Computed values

formula	system	theory	remark	result
Ruddlesden-Popper Ca4Zr3O10	(001) film at +2% biaxial strain, space group Pc, the ideal Ruddlesden-Popper cell's axes a ≤ b	PBEsol on r2SCAN+rVV10 geometries	not checked against measurements; the Ruddlesden-Popper cell can't hold tilts that may lower it	mean O Born charge Z* parallel to a -2.65 e; mean Born effective charge Z*bb of O -2.65 e; mean Born effective charge Z*cc of O -2.59 e
SrTiO₃-based perovskite alloy with 1 Nd on the Sr sublattice and 1 Al on the Ti sublattice per 8 formula units	one quasi-random cell, stress-free, space group P1, pseudocubic axes a ≤ b ≤ c	PBEsol on r2SCAN+rVV10 geometries	not checked against measurements	mean O Born charge Z* parallel to a -3.05 e; mean Born effective charge Z*bb of O -3.09 e; mean Born effective charge Z*cc of O -3.09 e
Y-substituted anatase TiO₂ with 2 Y on the Ti sublattice and 1 vacancy on the O sublattice per 24 f.u.	lowest arrangement found, stress-free, space group Pm, the ideal anatase cell's axes a ≤ b	PBEsol on r2SCAN+rVV10 geometries	not checked against measurements	mean O Born charge Z* parallel to a -3.00 e; mean Born effective charge Z*bb of O -3.15 e; mean Born effective charge Z*cc of O -2.76 e
In-doped rutile TiO₂ with 1 In replacing Ti and 1 interstitial H per 16 formula units	lowest arrangement found, stress-free, space group P1, the ideal rutile cell's axes a ≤ b	PBEsol on r2SCAN+rVV10 geometries	not checked against measurements; the rutile cell can't hold a distortion that may lower it	mean O Born charge Z* parallel to a -2.93 e; mean Born effective charge Z*bb of O -2.97 e; mean Born effective charge Z*cc of O -3.58 e; mean H Born charge Z* parallel to a 0.76 e; mean Born effective charge Z*bb of H 0.55 e; mean Born effective charge Z*cc of H 0.46 e
SrZrO₃ (perovskite) with vacancy concentrations of 1/8 V_Sr and 1/8 V_O per formula unit	lowest arrangement found, stress-free, space group Pm, pseudocubic axes a ≤ b ≤ c	PBEsol on r2SCAN+rVV10 geometries	not checked against measurements	mean O Born charge Z* parallel to a -2.79 e; mean Born effective charge Z*bb of O -2.82 e; mean Born effective charge Z*cc of O -2.63 e
perovskite SrTiO3 with 4 Na for Sr and 4 Nb for Ti in 8 formula units	one quasi-random cell, stress-free, space group P1, pseudocubic axes a ≤ b ≤ c	PBEsol on r2SCAN+rVV10 geometries	not checked against measurements	mean O Born charge Z* parallel to a -3.14 e; mean Born effective charge Z*bb of O -3.05 e; mean Born effective charge Z*cc of O -2.88 e
BaTiO₃-based perovskite alloy with 1 Y on the Ba sublattice and 1 Al on the Ti sublattice per 8 formula units	one quasi-random cell, stress-free, space group Cm, pseudocubic axes a ≤ b ≤ c	PBEsol on r2SCAN+rVV10 geometries	not checked against measurements	mean O Born charge Z* parallel to a -3.05 e; mean Born effective charge Z*bb of O -3.05 e; mean Born effective charge Z*cc of O -2.86 e
BaTiO₃-based perovskite alloy with 1 Mg on the Ti sublattice and 2 La on the Ba sublattice per 8 formula units	lowest arrangement found, stress-free, space group Cm, pseudocubic axes a ≤ b ≤ c	PBEsol on r2SCAN+rVV10 geometries	not checked against measurements	mean O Born charge Z* parallel to a -3.06 e; mean Born effective charge Z*bb of O -2.94 e; mean Born effective charge Z*cc of O -2.94 e